Sr2LaGaO5 [Fmmm], Sr on La's site / r2SCAN with HSE06 band edges / emission width at 300 K (electron capture at charge 0): 0.64 eV
beta-SrNH, Sr vacancy (V_Sr), in the growth that favours it most / r2SCAN with HSE06 band edges / formation energy with Fermi level at valence band top (charge +1): 1.44 eV / formation energy with Fermi level at valence band top (charge -2): 5.44 eV
YP5O14 [C2/c], (11-1) surface, ending in O over half a plane of O, 2 O and PO / r2SCAN / surface energy: 0.8 J/m2
matlockite-type NdOCl, O vacancy (V_O), in the growth that favours it most / r2SCAN with HSE06 band edges (remark: further charges may be stable) / formation energy with Fermi level in mid gap: -1.29 eV
ScNiSn [P-62m, hexagonal], silicon dissolved at low concentration / r2SCAN (remark: it replaces Sn) / heat of solution at saturation: 0.58 eV / change of volume: -8.9 Å³ per solute atom
Sr2ZnPdO5 [Cmc2_1, orthorhombic], Zn on the Sr site (Zn_Sr), site 4a at 0 0.1 0 / HSE06 / transition level above valence band (+2/0): 0.34 eV / transition level below conduction band (+2/0): 1.57 eV
CuIn5S8 [F-43m], (100) surface, ending in half a plane of Cu over 2 S, from the bulk band edges / r2SCAN / ionization potential: 5.5 eV
MgGa2Se2S2 [R-3m], S on Se's site, in the growth that favours it most / r2SCAN+rVV10 with HSE06 band edges (remark: further charges may be stable) / formation energy with Fermi level in mid gap: 0.06 eV